First-principles data

## CuPaSn2S5 in Cmc2_1, no. 36
r²SCAN+rVV10 results
nearest neighbours (Cu–S): 2.29 Å
nearest neighbours (Sn–S): 2.60 Å
nearest neighbours (Pa–S): 2.63 Å

## AtCl3 in Cmc21
r²SCAN+rVV10 results
nearest neighbours (At–Cl): 2.46 Å

## C17H10F4N2 in P-1
r²SCAN+rVV10 results
nearest neighbours (C–H): 1.08 Å
nearest neighbours (C–N): 1.28 Å
nearest neighbours (C–F): 1.33 Å
nearest neighbours (C–C): 1.37 Å

## Sr5O(AsO4)3 in P6_3/m, no. 176
DFT-r2SCAN results
nearest neighbours (As–O): 1.69 Å
nearest neighbours (Sr–O): 2.50 Å

## CH5SeSBr3 in P1, no. 1
r²SCAN+rVV10 results
nearest neighbours (C–H): 1.09 Å
nearest neighbours (H–S): 1.38 Å
nearest neighbours (H–Br): 2.29 Å
nearest neighbours (Se–Br): 2.42 Å

## Cs2CeCu3F12 in R-3m, no. 166
DFT-r2SCAN results
nearest neighbours (Cu–F): 1.90 Å
nearest neighbours (Ce–F): 2.17 Å
nearest neighbours (Cs–F): 3.26 Å

## Y4GaSnO in Cmcm, no. 63
DFT-r2SCAN results
nearest neighbours (Y–O): 2.29 Å
nearest neighbours (Y–Ga): 3.00 Å
nearest neighbours (Y–Sn): 3.17 Å

## Ca5Cu2Au in I4/mcm, no. 140
DFT-r2SCAN results
nearest neighbours (Cu–Cu): 2.39 Å
nearest neighbours (Ca–Cu): 3.07 Å
nearest neighbours (Ca–Au): 3.23 Å

## KTaOI4 in C2
r²SCAN+rVV10 results
nearest neighbours (Ta–O): 1.83 Å
nearest neighbours (Ta–I): 2.77 Å
nearest neighbours (K–I): 3.50 Å

## Zr5TiIn6 in Immm, no. 71
DFT-r2SCAN results
nearest neighbours (Zr–Ti): 3.07 Å
nearest neighbours (Zr–In): 3.08 Å
nearest neighbours (In–In): 3.10 Å
nearest neighbours (Zr–Zr): 3.11 Å

## K2CaUS4 in P2/m
r²SCAN+rVV10 results
nearest neighbours (U–S): 2.67 Å
nearest neighbours (Ca–S): 2.83 Å
nearest neighbours (K–S): 3.12 Å

## CoAuSb6 in C2/m, no. 12
r²SCAN+rVV10 results
nearest neighbours (Co–Sb): 2.52 Å
nearest neighbours (Au–Sb): 2.72 Å

## Ce3AlS6 in Cmc21
DFT-r2SCAN results
nearest neighbours (Al–S): 2.26 Å
nearest neighbours (Ce–S): 2.77 Å

## Y3Pd2Ge4 in C2/m, no. 12
DFT-r2SCAN results
nearest neighbours (Pd–Ge): 2.51 Å
nearest neighbours (Y–Ge): 2.91 Å

## CaMg2Ti2O7 in Imm2
DFT-r2SCAN results
nearest neighbours (Ti–O): 1.79 Å
nearest neighbours (Mg–O): 1.99 Å
nearest neighbours (Ca–O): 2.43 Å

## C22H32Cl2Cu2N6O10 in P-1, no. 2
r²SCAN+rVV10 results
nearest neighbours (N–H): 1.02 Å
nearest neighbours (H–C): 1.08 Å
nearest neighbours (N–C): 1.29 Å
nearest neighbours (C–O): 1.30 Å
nearest neighbours (C–C): 1.38 Å
nearest neighbours (O–Cl): 1.45 Å